First-principles data

Formula  Case  Method  Separation factor
ATO-type SiO2 at 264 K and 3.5 bar  10% Kr in Ar  VASP (rev-vdW-DF2)  13.8
BPO4 (ATS topology) at T = 470 K and p = 1 bar  10% SF6, balance N2  Ours   (PBE-D4)  231